First-principles data

Within HISS, a substitutional C impurity at the P site (next to 1 Al and 3 Ga) in Ga₂Al₂NP₃ (No. 156) (16.7% C) (remark: doubtful) is found to have a net spin magnetic moment per cell of 0.500 μB and a maximum spin magnetic moment on a single atom of 0.289 μB.

A substitutional Sb impurity at the Mn site in Cs₂MnCl₄ (No. 12) (1 in 4) was studied in PBEsol, where its net spin magnetic moment per cell equals 4.001 μB and its maximum spin magnetic moment on a single atom equals 4.357 μB.

Neutral Cu on the Ag site in AgCuAsO₄ (No. 82) (28-atom cell) was studied in r²SCAN, where its net spin magnetic moment per cell equals 4 μB and its maximum spin magnetic moment on a single atom equals 0.628 μB.

Within PBEsol, a substitutional Sn impurity at the As site in BaTiAs₂O₈ (No. 147) (1 in 6) is found to have a net spin magnetic moment per cell of 1 μB and a maximum spin magnetic moment on a single atom of 0.533 μB.

Al substituting for Mn in Ca3Mn2O7 (Cmc21) (12.5% Al) was studied in TASK (remark: not the ground state), where its net spin magnetic moment per cell equals 20 μB and its maximum spin magnetic moment on a single atom equals 3.018 μB.

Within r2SCAN+rVV10, a substitutional P impurity at the Se site (site 2 of 3) in La₃MnGaSe₇ (No. 173) (1 in 28) (remark: not the ground state) is found to have a net spin magnetic moment per cell of 19 μB and a maximum spin magnetic moment on a single atom of 4.436 μB.

Within optB88-vdW, a substitutional Ir impurity at the Si site in wurtzite SiC (6.25% Ir) (remark: doubtful: the moment doesn't fit the electron count, so bands are partly filled on this k-mesh) is found to have a net spin magnetic moment per cell of 0.861 μB and a maximum spin magnetic moment on a single atom of 0.314 μB.

The neutral In self-interstitial in CsK₂InCl₆ (No. 146) (40-atom cell) was studied in LDA (remark: doubtful: the run may have ended in a false, metastable or unconverged electronic or spin state), where its net spin magnetic moment per cell equals 0.000 μB and its maximum spin magnetic moment on a single atom equals 0.000 μB.

A neutral Cl vacancy in MnCl₂Br₂ (No. 2) (30-atom cell) was studied in GAM, where its net spin magnetic moment per cell equals 19 μB and its maximum spin magnetic moment on a single atom equals 3.908 μB.

Pt substituting for W in WO3 (Pm-3m) (25% Pt) was studied in SCAN+rVV10, where its net spin magnetic moment per cell equals 2 μB and its maximum spin magnetic moment on a single atom equals 0.555 μB.

A substitutional Mg impurity at the Co site in La₂CoAlO₆ (No. 148) (1 in 4) was studied in r²SCAN, where its net spin magnetic moment per cell equals 13 μB and its maximum spin magnetic moment on a single atom equals 3.127 μB.

Ag substituting for Au in Mn2AuS4 (Fd-3m) (1 in 4) was studied in HSE06, where its net spin magnetic moment per cell equals 27.99 μB and its maximum spin magnetic moment on a single atom equals 3.741 μB.

A neutral Al vacancy in MnFeAl2 (Fm-3m) (32-atom cell) was studied in PBEsol (remark: doubtful), where its net spin magnetic moment per cell equals 23.46 μB.

V substituting for Pd in pyrite-type PdN2 (Pa-3) (1 in 16) was studied in AM05+U (remark: doubtful), where its net spin magnetic moment per cell equals 3.067 μB.

Within HSE06, a neutral interstitial Ar atom in gillardite (H₆Cu₃NiO₆Cl₂) (36-atom cell) (remark: doubtful: the cells may be in different spin or electronic states, so their differences needn't come from the stated change) is found to have a net spin magnetic moment per cell of 6 μB.

Within r²SCAN, a neutral K vacancy in K₂MgCl₂I₂ (No. 139) (35-atom cell) is found to have a net spin magnetic moment per cell of 0.995 μB and a maximum spin magnetic moment on a single atom of 0.115 μB.